amorphous HfO$_2$ with 6.7 OH/nm², reaction [CH3S]* + HfCp(NMe2)3 → NMe2* + [CH3S]Hf(C5H5)(NMe2)2 (HfCp(NMe2)3 = (cyclopentadienyl)tris(dimethylamido)hafnium) at a full inhibitor layer of methanethiol (bound by MeSH + OH* → CH3S* + H2O; 3.3 per nm²), surface cell area 1.19 nm² by HSE06-D3(BJ)//r²SCAN+rVV10 (remark: not checked against measurements; from a constrained structure, not a true saddle; one patch of a glass that a learned potential made; the true top may be higher) -> transition-state energy referenced to the reactants at infinite separation -0.51 eV, activation barrier from the adsorbed state 0.71 eV
wurtzite Al$_{0.67}$Sc$_{0.33}$N(0001) film sandwiched between two Rh(110) electrodes under short-circuit boundary conditions, 8 cation planes thick, ordered alloy with zigzag chains of the rarer cation, fcc Rh strained to fit the film, abrupt single-domain model, at the interface that the polarization points away from by r²SCAN+rVV10 (remark: not checked against measurements; the electrode is strained by up to 5.0%) -> number of contacts from film Al to electrode Rh, normalized by interface area 12.1 per nm², shortest contact distance between film Al and electrode Rh atoms 2.71 angstrom, average Al(film)–Rh(electrode) contact distance 2.95 angstrom